Computed values

* La12Fe5C15 (#189): r2SCAN meta-GGA smallest carbon–carbon separation d_min 1.34 angstrom, distance between the nearest iron and carbon atoms 1.78 angstrom, distance between the nearest lanthanum and carbon atoms 2.57 angstrom
* GeAs2 (#55): r2SCAN+rVV10 distance between the nearest germanium and arsenic atoms 2.43 angstrom, smallest arsenic–arsenic separation d_min 2.49 angstrom
* ScTiCoRh (#99): r2SCAN meta-GGA distance between the nearest titanium and cobalt atoms 2.58 angstrom, distance between the nearest titanium and rhodium atoms 2.67 angstrom, distance between the nearest scandium and cobalt atoms 2.76 angstrom
* MoNiPt (#44): r2SCAN meta-GGA distance between the nearest molybdenum and platinum atoms 2.62 angstrom, distance between the nearest molybdenum and nickel atoms 2.64 angstrom
* Cs3Cd2SnCl9 (#164): r2SCAN+rVV10 distance between the nearest cadmium and chlorine atoms 2.61 angstrom, distance between the nearest tin and chlorine atoms 2.75 angstrom, distance between the nearest cesium and chlorine atoms 3.74 angstrom
* LiBi2PaO6 (#14): r2SCAN meta-GGA distance between the nearest lithium and oxygen atoms 1.92 angstrom, distance between the nearest bismuth and oxygen atoms 2.09 angstrom, distance between the nearest protactinium and oxygen atoms 2.16 angstrom
* AgSn2BrCl4 (C2/m): r2SCAN+rVV10 distance between the nearest silver and chlorine atoms 2.74 angstrom, distance between the nearest tin and chlorine atoms 2.80 angstrom, distance between the nearest tin and bromine atoms 3.12 angstrom
* CaRuSn (#129): r2SCAN meta-GGA distance between the nearest ruthenium and tin atoms 2.66 angstrom, distance between the nearest calcium and ruthenium atoms 3.06 angstrom
* TlNiAu2O6 (#15): r2SCAN+U distance between the nearest nickel and oxygen atoms 1.90 angstrom, distance between the nearest gold and oxygen atoms 1.96 angstrom, distance between the nearest thallium and oxygen atoms 2.25 angstrom
* Rb2KSnBr5 (#36): r2SCAN+rVV10 distance between the nearest tin and bromine atoms 2.75 angstrom, distance between the nearest potassium and bromine atoms 3.13 angstrom, distance between the nearest rubidium and bromine atoms 3.42 angstrom
* Y2Zn2Al (#65): r2SCAN meta-GGA smallest zinc–zinc separation d_min 2.56 angstrom, distance between the nearest zinc and aluminum atoms 2.77 angstrom, distance between the nearest yttrium and zinc atoms 3.02 angstrom
* Sr2Cu3O4Cl2 (#139): r2SCAN+U distance between the nearest copper and oxygen atoms 1.93 angstrom, distance between the nearest strontium and oxygen atoms 2.59 angstrom, distance between the nearest strontium and chlorine atoms 3.08 angstrom
* Zr5Si4 (#92): r2SCAN meta-GGA smallest silicon–silicon separation d_min 2.49 angstrom, distance between the nearest zirconium and silicon atoms 2.64 angstrom
* Fe6CN (#148): r2SCAN meta-GGA distance between the nearest iron and carbon atoms 1.93 angstrom, distance between the nearest iron and nitrogen atoms 1.93 angstrom
* RbEu(SeO4)2 (#12): r2SCAN meta-GGA distance between the nearest selenium and oxygen atoms 1.61 angstrom, distance between the nearest europium and oxygen atoms 2.28 angstrom, distance between the nearest rubidium and oxygen atoms 2.99 angstrom
* NdCu2Si2 (#139): r2SCAN meta-GGA distance between the nearest copper and silicon atoms 2.40 angstrom, distance between the nearest neodymium and silicon atoms 3.12 angstrom